Computed values

PBE+D3 gives monoclinic ordered Sn0.5Ge0.5STe [Pm] (at 4.5 GPa) a density of states within about 0.2 eV of the Fermi energy of 0.412 states/eV per atom.

r2SCAN+rVV10 gives anti-rutile dititanium nitride a density of states within about 0.2 eV of the Fermi energy of 0.456 states/eV per atom.

GGA-PBEsol predicts that monoclinic CoGe [C2/m] (+1.2% biaxial strain in the (001) plane) has a density of states within about 0.2 eV of the Fermi energy of 0.580 states/eV per atom, an E(ε) − E(0) of 3.563 meV per atom and a half-trace of the in-plane stress tensor (compression negative) of 3.793 GPa.

revTPSS gives PdAg2Cu3Sn2 [Pm] a density of states within about 0.2 eV of the Fermi energy of 0.305 states/eV per atom.

GGA-PBE predicts that AlSb [P4/mmm] has a density of states within about 0.2 eV of the Fermi energy of 0.544 states/eV per atom and an average Fermi velocity of 12.62 10⁵ m/s.

r²SCAN gives orthorhombic ordered In0.5Ga0.5Se0.25Te0.75 [Pmm2] (+1.5% shear strain between [001] and [100]) a density of states within about 0.2 eV of the Fermi energy of 0.396 states/eV per atom, an E(ε) − E(0) of 0.384 meV per atom and a shear stress σs of 0.319 GPa.

r2SCAN+rVV10 gives rhombohedral GeSb2S4 [R-3m] (+0.5% biaxial strain in the (0001) plane) a density of states within about 0.2 eV of the Fermi energy of 0.359 states/eV per atom, an E(ε) − E(0) of 0.558 meV per atom and a half-trace of the in-plane stress tensor (compression negative) of 0.742 GPa.

PW91 gives orthorhombic NbRu [Cmmm] a density of states within about 0.2 eV of the Fermi energy of 1.196 states/eV per atom and an average Fermi velocity of 4.524 10⁵ m/s.